Rb2PtI4 (I4/mmm)
functional: r²SCAN+rVV10
mean Bader basin volume (Rb): 29.2 Å³
mean Bader basin volume (Pt): 29.3 Å³
mean Bader basin volume (I): 49.2 Å³

Zr2Cu (I4/mcm)
functional: DFT (r2SCAN)
plasma frequency: 3.64 eV
rms Fermi velocity: 2.66 ×10⁵ m/s
resistivity times mean free path: 10.9 ×10⁻¹⁶ Ω m²
lowest plasma frequency: 3.58 eV
highest plasma frequency: 3.76 eV
resistivity times mean free path along best axis: 10.6 ×10⁻¹⁶ Ω m²